{"formula": "cubic zinc selenide", "case": "substitutional Ag on the Zn site (Ag_{Zn}), in the q = -1 charge state", "xc": "DFT-r2SCAN", "remark": "such values missed their lab check, which had only other elements", "Se 3d binding-energy shift from the defect-free crystal in the initial-state approximation (average of 4 atoms 2.6 Å from the defect center) [eV]": -0.72, "Zn 2p binding-energy shift from the defect-free crystal in the initial-state approximation (average of 11 atoms 4.0 Å from the defect center) [eV]": -0.40}
{"formula": "B1 CaO with 4 substitutional Be on the Ca sublattice per 16-formula-unit supercell", "case": "one special quasirandom structure, stress-free, space group P1", "xc": "DD-PBE0 on r2SCAN+rVV10 geometries", "remark": "not checked against measurements", "calculated Eg [eV]": 6.75}
{"formula": "the gas-phase ligand exchange Sc(acac)3 + AlH3 → ScH(acac)2 + AlH2(acac)", "case": "acac: acetylacetonate", "xc": "PW6B95-D3(BJ)//ωB97X-D3(BJ)", "remark": "not checked against measurements", "enthalpy of reaction at 298 K [kJ mol⁻¹]": -12.8}
{"formula": "aqueous-phase Si–Br bond breaking induced by the OH⁻ ion in Si(SiH₃)₃–Br (model cluster for halogen-etched silicon)", "case": "1 extra explicit H2O, etchant concentration 1 mol/L, direct, adduct-free", "xc": "LC-ωPBE-D3(BJ)/SMD//B3LYP-D4", "remark": "this method missed its lab check; with so few waters the separated reactants lie too high, so the etchant seems too reactive", "relative Gibbs energy of the pre-reactive complex (25 °C, separated reactants as zero) [kJ mol⁻¹]": 33.0, "ΔG of the product complex vs. separated reactants (25 °C) [kJ mol⁻¹]": -109.3}
{"formula": "amorphous In-Zn oxide (In:Zn = 1:3)", "case": "In atom (bonded to 6 O; 3.87 Å from the defect) at interstitial H (charge -1; as a hydroxyl; nearest metals Zn at 2.5 Å, Zn at 2.6 Å, Zn at 2.7 Å, Zn at 2.7 Å and Zn at 2.8 Å)", "xc": "HSE06 on r2SCAN geometries", "remark": "such values missed their lab check, which had only other elements; a learned potential made the glass; it may ionize in a larger cell; metals trap two of the electrons, and in HSE06 such forms are almost never as stable as charge +1; includes a lasting rearrangement of the glass", "¹¹⁵In nuclear quadrupole coupling constant (C_Q) [MHz]": 142}
{"formula": "a-SiO₂ with 4.1 surface OH sites per nm²", "case": "band of the twist of CH2 bonded to C and N (mixed with the wag of CH2 bonded to C and N; one mode per cell) at the reacting site after the step O-H* + (O)2Hf(NEtMe)2* → (O)3Hf(NEtMe)* + HNEtMe (earlier: Hf(NEtMe)4 binds at O-H and loses NEtMe as HNEtMe, then the grafted group loses NEtMe as HNEtMe to another O-H), cell area 1.5 nm²", "xc": "rev-vdW-DF2", "remark": "not checked against measurements; one small patch, and a learned potential made the glass; the product may have lower forms", "per-cell infrared absorption intensity for light polarized normal to the surface [km/mol]": 1.5}
{"formula": "alpha-tin monoxide", "case": "vacancy–Y defect pair (V_{Sn}–Y_{Sn}), charge -1, atom: Y with 5 O at 2.18 to 2.28 Å, part of the defect", "xc": "PBEsol ΔSCF on r2SCAN geometries", "remark": "such values missed their lab check, which had only other elements; less sure, as charge may have moved towards the hole", "Y 3d binding energy minus that of yttrium substituting for tin in charge state +1 [eV]": -0.69}
{"formula": "NiSi₂ (nickel disilicide)", "sg": "Fm3̄m, cubic", "case": "random substitution of silicon by aluminum, Si-site fraction 18%, overall site fraction 12.1/100, no phonons, direction-averaged", "xc": "r2SCAN + Kubo-Greenwood on PBEsol geometries", "remark": "over 15% unsure, as the sampled cells differ; the extrapolation to zero broadening is over 20% unsure; the cells have too few levels near the Fermi level for a sure extrapolation; may be somewhat high, as the method gives the perfect crystal a resistivity too; functionals differ widely on it", "residual resistivity ρ0 [μΩ·cm]": 7.4, "residual resistivity per unit defect concentration [μΩ cm per % of sites]": 0.61}
{"formula": "vacant O site near the interface of orthorhombic-phase HfO₂(100) on amorphous Al₂O₃", "case": "2.1 Å from interface 2 on the orthorhombic HfO₂ side, site coordinated by 3 Hf", "xc": "DFT-HSE06", "remark": "one site in one model; this method missed its lab check", "defect level (+1/0) above EV of a-Al₂O₃ [eV]": 3.43, "(+1/0) charge transition level below the CBM of amorphous Al₂O₃ [eV]": 2.01, "CTL (0/-2) relative to the o-HfO₂ VBM [eV]": 5.26, "adiabatic (0/-2) trap level below the orthorhombic HfO₂ conduction band [eV]": 0.78, "defect level (0/-2) above EV of a-Al₂O₃ [eV]": 4.74, "(0/-2) charge transition level below the CBM of amorphous Al₂O₃ [eV]": 0.70}
{"formula": "non-crystalline In-Zn oxide of metal composition In:Zn = 2:1", "case": "In atom (bonded to 6 O; 3.15 Å from the defect) at an O vacancy (charge +2; the missing O was bonded to 2 In and 2 Zn; nearest metals Zn at 2.1 Å, In at 2.4 Å, Zn at 2.5 Å, In at 2.7 Å and In at 3.2 Å)", "xc": "HSE06 on r2SCAN geometries", "remark": "such values missed their lab check, which had only other elements; a learned potential made the glass", "¹¹⁵In nuclear quadrupole coupling constant (C_Q) [MHz]": -220}
{"formula": "β-Si₃N₄(0001) with NH₂ and NH coverages of 6.0 and 6.0 nm⁻²", "case": "band of the C-H stretch of CH bonded to two C (5 modes per cell) at the reacting site after the step N-H* + SiPh(OMe)3 → N-SiPh(OMe)2* + MeOH, cell area 1.5 nm²", "xc": "rev-vdW-DF2", "remark": "such values missed their lab check in r2SCAN+rVV10; the product may have lower forms", "mean harmonic wavenumber weighted by IR intensity [cm^-1]": 3080}
{"formula": "intact Si–O bond near the interface between Si₄O₅N₂ and Si(001)", "case": "1.4 Å into the amorphous Si4O5N2 from interface 1, total charge 0, reaction: among the atoms of Si-O + HF, a step that breaks F-H and forms Si-F and O-H", "xc": "DFT-r2SCAN", "remark": "one path at one site in one model; a more direct path may be much lower; only H's modes are counted; not checked against measurements", "ZPE correction to the forward barrier (H) [eV]": -0.117, "change in forward barrier height due to zero-point energy, deuterated [eV]": -0.083, "zero-point energy correction to the reverse barrier for hydrogen [eV]": -0.127, "zero-point contribution to the barrier of the back reaction with deuterium [eV]": -0.090, "ZPE correction to the reaction energy (H) [eV]": 0.010, "ZPE correction to the reaction energy (D) [eV]": 0.007}